DFT results

crystal & symmetry & system & theory & remark & result \\
\hline
Ta$_{2}$O$_{5}$ (tantalum oxide) & Pmmn, orthorhombic & nitrogen-for-oxygen substitution (site 3 of 3), doped with 10% nitrogen & LDA & doubtful & net spin moment of the cell 0.143 μB; largest spin moment on one atom 0.040 μB \\
Mn3Ir & - & (0001) film, about 8 Å thick & PBE & - & lattice constant a 5.167 Å; mean distance to the nearest neighbour 2.379 Å; height between the outermost atoms 6.062 Å \\